At the GGA-PBEsol level, a Mn(Rh) center in tetragonal IrRh2Pt (space group P4/mmm, No. 123) (1-in-16 replacement) shows a substitution energy of -0.52 eV.